Simulation summary

## zinc blende Ge$_{0.5}$Si$_{0.5}$, interstitial N ($\mathrm{N_{i}}$), each chemical potential set to the energy per atom of the pure element
rev-vdW-DF2 with HSE06 band edges results
remark: a lower state may be missing; not checked against measurements
formation energy with the Fermi level at midgap: 1.57 eV
lowest-formation-energy charge state at midgap: 0.00 e